Computed values

- diamond (carbon), substitutional Ge dopant neighboring a substitutional B dopant (Ge$_\text{C}$–B$_\text{C}$), in its lowest form at each charge: DFT-r2SCAN (remark: the pair may not be bound) minimum principal component of the elastic dipole tensor, charge state -1, Fermi level at the valence band maximum (positive for expansion) 35.7 eV, intermediate principal value of the force dipole tensor (elastic dipole, positive for dilation of the crystal) in the -1 charge state, E$_{F}$ at the valence band top 35.7 eV, largest principal value of the elastic dipole tensor in charge state -1 with the Fermi level at the VBM (positive for lattice expansion) 36.0 eV
- α-cristobalite SiO2(101) with 4.9 single silanols per nm², band of the Si-O stretch of OH bonded to Si (mixed with the motion of the slab's own bonds; the lower in wavenumber of 2 such; one mode per cell) at the reacting site before the step O-HfCl3* + N2H4 → O-HfCl2(NHNH2)* + HCl (earlier: HfCl4 binds at O-H and loses Cl as HCl), 1.6 nm² cell: DFT-PBEsol (remark: such values missed their lab check in r2SCAN+rVV10) harmonic frequency 911 cm^-1
- rutile germanium dioxide (P4$_{2}$/mnm, No. 136), Ir at the Ge position (Ir$_\text{Ge}$), charge 0, spin 1/2, about D2h symmetry, nucleus: Ir with 6 O at 1.94 to 1.97 Å, part of the defect and with the most spin: DFT-HSE06 (remark: transition-metal guests' couplings missed their lab check; much of the isotropic part may be the PAW potential's error; the PAW potential made test molecules' isotropic parts too large; the orbital term is left out, and may be large; the isotropic part lacks core polarization; in a test radical the isotropic part was over 25% off the all-electron value) A$_{iso}$(¹⁹³Ir) -75.1 MHz
- interstitial-type O defect near the boundary of non-crystalline HfO$_{2}$ on non-crystalline In$_{2}$O$_{3}$, 3.1 Å into the amorphous HfO2 from interface 1, bonded to 3 Hf at charge 0, bonded to 3 Hf at charge -2: TASK (remark: one site in one model; includes a wider rearrangement of the stack; the defect moves or rebonds away from this site; not converged with the cell's size; its depth differs with its charge; the same calculation in HSE06 missed its lab check) thermodynamic charge-state transition energy (0/-2) measured from the valence band top of amorphous In$_{2}$O$_{3}$ 0.71 eV
- second transition state in the aqueous cleavage of the Si-Si bond of SiHF-Si on an edge of a ten-atom cage cut from silicon and capped with H, as on a (100) face (a cluster model of silicon) by acid hydrolysis with H3O⁺, 3 further explicit waters, etchant at 1 mol/L, associative path; at this point: Si-Si breaks and 2 H transfers: ωB97M-V/SMD//B3LYP-D4 Si–Si(leaving group) Wiberg bond index 0.12, IAO net charge q(Si) of the central atom 1.25 e, charge of the departing Si atom in the intrinsic atomic orbital basis -0.41 e
- TaN (WC-type), (10-11) twin boundary, O on N site, substituting on the most open N site, one solute atom per 0.90 nm²: DFT-r2SCAN (remark: not checked against measurements) E$_{seg}$ vs. substitutional solute in bulk TaN (E$_{seg}$ < 0: segregation favored) -0.43 eV
- the aqueous conversion of [Zr(C6H4NO2)(OH)(H2O)5]²⁺ (dodecahedral, singlet, ligand bound by 1 carboxyl O and 1 ring N) to [Zr(C6H4NO2)(OH)(H2O)4]²⁺ (pentagonal bipyramidal, singlet, ligand bound by 1 carboxyl O and 1 ring N), balanced by liquid water; ligand, in any protonation state: picolinate: ωB97M-V/SMD//B3LYP-D4 with no outer waters (remark: not checked against measurements) ΔG⦵ at 25 °C -9.2 kJ mol⁻¹
- wurtzite aluminum nitride, Zn at the Al position neighboring Y at the Al position (Zn$_\text{Al}$–Y$_\text{Al}$), charge +1, spin 1, about C1 symmetry, nucleus: Al with 4 N at 1.87 to 1.91 Å, 4.34 Å from the atom with the most spin: PBEsol on HSE06 geometries e²qQ/h of ²⁷Al 4.18 MHz, site spin magnetisation (Voronoi-cell integration) 0.001 electrons
- the reaction Rh(Me-amd)(CO)2* → Rh(CH3NC(CH3)NCH2)(CO)2* + H* on Rh(111) precovered with 5.1 C2H5 per nm², 1.57 nm² cell, Me-amd: N,N'-dimethylacetamidinate: harmonic transition-state theory on rev-vdW-DF2 (remark: this method missed its lab check on clean surfaces' barriers; any barrier to entering the layer is left out; may be too fast, as any rise to the separated fragments isn't counted) log10 γ (reaction probability per gas-phase collision with the surface, no blocking by the layer, 300 °C) -2.9
- Si vacancy-3H complex in the near-interface region of SiO$_{2}$ on strained Si$_{0.75}$Ge$_{0.25}$(001) matched to Si, 3.5 Å into the Si0.75Ge0.25 from interface 1: DFT-HSE06 (remark: one site in one model; a nearby site is lower; a lower state of another sort isn't counted; includes a wider rearrangement of the stack; not checked against measurements) −ΔE for the capture of 3 free H atoms, with q = 0 before and after capture 9.01 eV, −ΔE for the capture of 3 free H atoms, with q = -1 before and after capture 8.89 eV, binding energy relative to 3 free H atoms (positive if bound), Fermi level at the VBM of Si$_{0.75}$Ge$_{0.25}$ 9.01 eV, dissociation energy into 3 free H atoms, Fermi level at midgap of Si$_{0.75}$Ge$_{0.25}$ 8.98 eV
- amorphous indium gallium zinc oxide with an atomic ratio of In:Ga:Zn = 1:3:2, 12 In atoms, defect-free, quenched sample 8: LAK on r2SCAN geometries (remark: such values missed their lab check, which had only other elements; a learned potential made the glass) mean abs(C_Q) of In-115 over all sites 204 MHz, mean indium-115 quadrupolar coupling magnitude C_Q for the 4 atoms with 5 oxygen nearest neighbours 219 MHz, mean indium-115 quadrupolar coupling magnitude C_Q for the 8 atoms with 6 oxygen nearest neighbours 196 MHz
- 3C-silicon carbide (F-43m, No. 216), Si self-interstitial (Si$_\text{i}$), net spin 0 μB at charge +4 and 1 μB at charge +3: HISS (remark: such values missed their lab check) vertical optical emission energy, conduction band to defect, charge +4 before capture 0.70 eV, vertical optical ionization energy, electron to the conduction band, initial charge state +3 0.99 eV, vertical PL energy, valence band hole captured by the defect at q = +3 1.76 eV, vertical valence-band-to-defect transition energy, initial charge +4 2.06 eV
- wurtzite zinc oxide (P6$_{3}$mc, No. 186), Sr at the Zn position (Sr$_\text{Zn}$), neutral, 1e20 defects/cm³: PBEsol (partly with r2SCAN force constants) + T-matrix and Boltzmann transport (remark: the same calculation in r2SCAN missed its lab check; the longest shear waves are probably too slow) average phonon-defect scattering rate at 0.5 THz due to force-constant changes only 0.10 ns⁻¹, average phonon-defect scattering rate at 1 THz due to force-constant changes only 1.7 ns⁻¹
- ZnInGaO$_{4}$ (indium gallium zinc oxide) (R3m, No. 160), Co at the Zn position (Co$_\text{Zn}$), ordered model, charge +1, 4 unpaired electrons: DFT-r2SCAN shortest Co–O interatomic distance 1.86 angstrom, Co–O stretching force constant for the nearest O atom 9.2 eV/Å², 2nd to 3rd shortest Co–O interatomic distance 1.91 angstrom, Co–O stretching force constant for the 2nd to 3rd nearest O atoms 6.7 eV/Å², Co–O distance (4th nearest O atom) 1.94 angstrom, Co–O stretching force constant for the 4th nearest O atom 5.4 eV/Å²
- ordered Mg$_{0.5}$Zn$_{0.5}$Se (P-4m2, No. 115), Er at the Zn position (Er$_\text{Zn}$), an ordered alloy: DD-RSH-CAM (remark: the carriers may be the host's own; a further charge may be stable; this method missed its lab check) most positive stable charge state 1 e
- V_O near the a-La$_{2}$O$_{3}$/a-SiO$_{2}$ interface, 1.5 Å into the amorphous SiO2 from interface 2, at a site bonded to 1 La + 2 Si: DFT-r2SCAN (remark: one site in one model; shallow levels aren't counted; includes a wider rearrangement of the stack) stable charge state at the VBM of amorphous La$_{2}$O$_{3}$ 2 e, equilibrium defect charge in the n-type limit, E$_{F}$ = E$_{C}$ of amorphous La$_{2}$O$_{3}$ 0.00 e
- amorphous ternary oxide containing indium and gallium in a mole ratio of 1 to 5, O atom (bonded to 1 In and 3 Ga; to 1 In and 2 Ga without the defect; 2.65 Å from the defect) at an O vacancy holding one H (charge -1; as H on metal; the missing O was bonded to 4 Ga; nearest metals Ga at 1.4 Å, Ga at 1.8 Å, Ga at 2.3 Å, Ga at 2.5 Å and Ga at 3.3 Å): HSE06 on r2SCAN geometries (remark: such values missed their lab check; a learned potential made the glass; it may ionize in a larger cell; metals trap two of the electrons, and in HSE06 such forms are almost never as stable as charge +1) ¹⁷O C_Q 3.33 MHz
- amidine N–H bond cleavage, HMe-amd* → Me-amd* + H*, on the mixed Co/Si termination of CoSi$_{2}$(110), HMe-amd: N,N'-dimethylacetamidine, Me-amd: N,N'-dimethylacetamidinate: harmonic transition-state theory on rev-vdW-DF2 (remark: this method missed its lab check on barriers) log10(k$_{f}$/s⁻¹) at 200 °C 7.3, log10(k$_{f}$/s⁻¹) at 300 °C 8.5, log10(k$_{f}$/s⁻¹) at 400 °C 9.3, log10(k$_{rev}$/s⁻¹) at 300 °C, per site at unit coverages 4.6, log10 of the reactive sticking probability at 300 °C 0.0
- cubic scandium oxide (Ia-3, No. 206), N at the O position neighboring Al at the Sc position (N$_\text{O}$–Al$_\text{Sc}$), charge +4, C1 symmetry, local vibrational mode: the 3rd highest of 6 found about its light atoms: PBEsol at r2SCAN's lattice (remark: its lab check passed, but had no case like this) harmonic vibrational frequency 805 cm^-1
- zinc-blende GaAs (F-43m), Ta on Ga's site, net spin 1 μB at charge +1 and 2 μB at charge 0: DD-r2SCAN (remark: such values missed their lab check) vertical optical emission energy, conduction band to defect, charge +1 before capture 0.74 eV, vertical optical ionization energy, electron to the conduction band, initial charge state 0 0.93 eV, vertical PL energy, valence band hole captured by the defect at q = 0 0.42 eV, vertical valence-band-to-defect transition energy, initial charge +1 0.61 eV
- ordered In$_{0.25}$Al$_{0.75}$As (P-43m, No. 215), O at the As position (O$_\text{As}$), an ordered alloy, with the pure elements as reservoirs: DFT-HSE06 (remark: not checked against measurements) formation energy with the Fermi level at midgap -1.11 eV, favored charge state for the Fermi level at the gap center -1 e, formation energy in the +1 charge state with the Fermi level at the valence band maximum -2.15 eV, formation energy in the -1 charge state with the Fermi level at the valence band maximum -0.03 eV
- Pt (platinum) (Fm-3m, No. 225), surface step with line direction [011] on the (100) plane, unreconstructed, one layer high, from the vicinal (3 -1 1) surface with terraces 4.2 Å wide: r2SCAN+rVV10 on rescaled PBEsol geometries (remark: this method missed its lab check) step energy per repeat unit along the edge 139 meV, step energy per unit length 49.9 meV/Å
- single antimony adatom at an A-type step, with its square microfacet, on Au(111): transition-state theory on PBEsol with r2SCAN+rVV10's prefactor (remark: the same calculation in r2SCAN+rVV10 missed its lab check on barriers) rate constant k(25 °C) per path for descent of the step by hopping 6600 s⁻¹, rate constant k(100 °C) per path for descent of the step by hopping 340000 s⁻¹, rate constant k(250 °C) per path for descent of the step by hopping 3.1e+07 s⁻¹, rate constant k(400 °C) per path for descent of the step by hopping 3.8e+08 s⁻¹
- N migration toward the Si/Ti-terminated (0001) face of Ti$_{5}$Si$_{3}$ from just beneath it, 2.1 N atoms/nm², from its most stable site up to 2.15 Å deep to that on the surface: r2SCAN+rVV10 + harmonic transition-state theory on rescaled rev-vdW-DF2 geometries and vibrations (remark: not checked against measurements; the slab may have a lower magnetic state) common logarithm of the first-order rate constant (s⁻¹) at 200 °C -11.7, common logarithm of the first-order rate constant (s⁻¹) at 300 °C -7.4, common logarithm of the first-order rate constant (s⁻¹) at 400 °C -4.3